DFT results

We ran DFT-LDA on 1T-TaSe$_{2}$ (remark: without LO-TO splitting) and found that its ω$_{max}$(Γ) is 269 1/cm.
When the hafnium niobium oxide HfNb$_{3}$O$_{8}$ (space group Pmm2) is calculated with CHGNet 0.3.0 (machine-learned potential) (remark: without LO-TO splitting), the ω$_{max}$(Γ) is 597 1/cm.
We ran PET-OMat-S (machine-learned potential) on ordered In$_{0.5}$Ga$_{0.5}$Se$_{0.75}$Te$_{0.25}$ (space group Fmm2) (remark: without LO-TO splitting) and found that its ω$_{max}$(Γ) is 251 1/cm.
When the titanium aluminum silicide Ti$_{3}$AlSi (space group Pm-3m) is calculated with PET-MAD-S 1.6 (machine-learned potential) (remark: without LO-TO splitting), the ω$_{max}$(Γ) is 614 1/cm.
We ran DFT (PBE) on GaAlO3 (space group R32) (at 5 GPa) (remark: without LO-TO splitting) and found that its ω$_{max}$(Γ) is 703 1/cm.
We ran PET-MAD-S 1.6 (machine-learned potential) on ordered Mg$_{0.5}$Zn$_{0.5}$ (space group P-6m2) ((0001) in-plane biaxial strain of +1.5%) (remark: without LO-TO splitting) and found that its ω$_{max}$(Γ) is 257 1/cm.
When ZrSi4C5 (space group P3m1) is calculated with GFN1-xTB (tight binding) (remark: without LO-TO splitting), the ω$_{max}$(Γ) is 829 1/cm.
When SnSiO4 (space group P321) is calculated with MACE-MPA-0 (machine-learned potential) (remark: without LO-TO splitting), the ω$_{max}$(Γ) is 1126 1/cm.